Simulation summary

GaGeO3 in P-31m was studied in r2SCAN, where its crystal density equals 5.08 g/cm3, its energy relative to competing phases equals 44 meV per atom and its E_coh equals 4.87 eV per atom.